Simulation summary

Task: estimate the derived from AMSET without the carriers' screening of phonons (r²SCAN's bands fitted to HSE06's, with spin-orbit coupling), and from the phonons' Boltzmann equation (r²SCAN+rVV10) result for monoclinic TlCu2TaTe4 [C2, No. 5] (temperature: 600, bands: hse06, carriers: holes, doping: 19).
Answer: ZT_max (p-type, T = 600 K, κ_ph scaled from 300 K) 1.02

Q: What does derived from AMSET without the carriers' screening of phonons (r²SCAN's bands fitted to HSE06's, with spin-orbit coupling), and from the phonons' Boltzmann equation (r²SCAN) give for monoclinic Tl2CuCdScTe4 [C2/m, No. 12]?
A: The ZT_max (p-type, T = 600 K, κ_ph scaled from 300 K) is 1.07.

Task: estimate the derived from AMSET without the carriers' screening of phonons (r²SCAN's bands fitted to HSE06's, with spin-orbit coupling), and from the phonons' Boltzmann equation (r²SCAN+rVV10) result for cubic Nb3Sb2Te5 [I-43m, No. 217] (temperature: 300).
Answer: ZT_max (p-type, T = 600 K, κ_ph scaled from 300 K) 0.65

Task: estimate the derived from AMSET without the carriers' screening of phonons (r²SCAN's bands fitted to HSE06's, with spin-orbit coupling), and from the phonons' Boltzmann equation (r²SCAN) result for stannite Cu2ZnSiTe4 [I-42m, No. 121] (temperature: 300).
Answer: ZT_max (p-type, T = 600 K, κ_ph scaled from 300 K) 0.38

Q: What does derived from AMSET without the carriers' screening of phonons (r²SCAN's bands fitted to HSE06's, with spin-orbit coupling), and from the phonons' Boltzmann equation (r²SCAN+rVV10) give for CuAu3Ga2Al2Te8 [P-4] (temperature: 600, bands: hse06, carriers: holes, doping: 19)?
A: The ZT_max (p-type, T = 600 K, κ_ph scaled from 300 K) is 2.27.

Q: What does derived from AMSET without the carriers' screening of phonons (r²SCAN's bands fitted to HSE06's, with spin-orbit coupling), and from the phonons' Boltzmann equation (r²SCAN+rVV10) give for cubic Bi2Nb3Te5 [I-43m, No. 217] (temperature: 300)?
A: The ZT_max (p-type, T = 600 K, κ_ph scaled from 300 K) is 0.95.

Q: What does derived from AMSET without the carriers' screening of phonons (r²SCAN's bands fitted to HSE06's, with spin-orbit coupling), and from the phonons' Boltzmann equation (r²SCAN+rVV10) give for monoclinic Cd2SbAs [P2_1/c, No. 14] (temperature: 300)?
A: The ZT_max (p-type, T = 600 K, κ_ph scaled from 300 K) is 1.43.

Q: What does derived from AMSET without the carriers' screening of phonons (r²SCAN's bands fitted to HSE06's, with spin-orbit coupling), and from the phonons' Boltzmann equation (r²SCAN+U) give for CsCuO [Pnma] (temperature: 300)?
A: The ZT_max (p-type, T = 600 K, κ_ph scaled from 300 K) is 0.32.

Q: What does derived from AMSET without the carriers' screening of phonons (r²SCAN's bands fitted to HSE06's, with spin-orbit coupling), and from the phonons' Boltzmann equation (r²SCAN+rVV10) give for tetragonal Cd2AuGaTe4 [I-42m, No. 121] (temperature: 600, bands: hse06, carriers: holes, doping: 19)?
A: The ZT_max (p-type, T = 600 K, κ_ph scaled from 300 K) is 1.32.

Q: What does derived from AMSET without the carriers' screening of phonons (r²SCAN's bands fitted to HSE06's, with spin-orbit coupling), and from the phonons' Boltzmann equation (r²SCAN+rVV10) give for tetragonal Hg2CdZnTe4 [I-42m, No. 121] (temperature: 300)?
A: The ZT_max (p-type, T = 600 K, κ_ph scaled from 300 K) is 1.02.

Task: estimate the derived from AMSET without the carriers' screening of phonons (r²SCAN's bands fitted to HSE06's, with spin-orbit coupling), and from the phonons' Boltzmann equation (r²SCAN+rVV10) result for HgAsP [C2221] (temperature: 300).
Answer: ZT_max (p-type, T = 600 K, κ_ph scaled from 300 K) 0.71

Task: estimate the derived from AMSET without the carriers' screening of phonons (r²SCAN's bands fitted to HSE06's, with spin-orbit coupling), and from the phonons' Boltzmann equation (r²SCAN) result for tetragonal Cu2BeSiSe4 [I-42m, No. 121].
Answer: ZT_max (p-type, T = 600 K, κ_ph scaled from 300 K) 0.24

Q: What does derived from AMSET without the carriers' screening of phonons (r²SCAN's bands fitted to HSE06's, with spin-orbit coupling), and from the phonons' Boltzmann equation (r²SCAN) give for Ca6Sn2NF [Fm-3m]?
A: The ZT_max (p-type, T = 600 K, κ_ph scaled from 300 K) is 0.4.

Q: What does derived from AMSET without the carriers' screening of phonons (r²SCAN's bands fitted to HSE06's, with spin-orbit coupling), and from the phonons' Boltzmann equation (r²SCAN+rVV10) give for monoclinic Sr2GeI2 [P2_1/m, No. 11] (temperature: 300)?
A: The ZT_max (p-type, T = 600 K, κ_ph scaled from 300 K) is 0.3.

Task: estimate the derived from AMSET without the carriers' screening of phonons (r²SCAN's bands fitted to HSE06's, with spin-orbit coupling), and from the phonons' Boltzmann equation (r²SCAN+rVV10) result for hexagonal CeOBr2 [P6_3/mmc, No. 194].
Answer: ZT_max (p-type, T = 600 K, κ_ph scaled from 300 K) 0.14